Simulation summary

r2SCAN with semicore states run on low-density a-InGaZnO4 (ρ = 4.75 g/cm³), O atom (bonded to 1 In and 2 Zn at 1.90 to 2.01 Å), defect-free, melt-quenched sample 2 (remark: such values missed their lab check; a learned potential made the glass) finished: NQCC C_Q for ¹⁷O = 4.01 MHz